First-principles data

We ran LDA on Cd$_{4}$Se$_{2}$STe (Cmmm) (remark: without LO-TO splitting) and found that its top zone-centre optical mode is 199 cm⁻¹.